Computed values

| formula | system | method | remark | ¹¹⁵In C_Q [MHz] |
|---|---|---|---|---|
| amorphous In-Zn oxide (In:Zn = 1:1) | In atom (bonded to 6 O and 1 H; to 6 O without the defect; 2.04 Å from the defect) at interstitial H (charge -1; as H on metal; nearest metals Zn at 1.6 Å, In at 2.0 Å, In at 2.7 Å, Zn at 2.7 Å and Zn at 2.8 Å) | HSE06 on r²SCAN geometries | such values missed their lab check, which had only other elements; a learned potential made the glass; usually not the lowest form at this charge; includes a lasting rearrangement of the glass | -117 |